## the (321) twin boundary in C11b WSi2
DFT (PBEsol) results
remark: not checked against measurements
grain boundary energy: 1.541 J/m²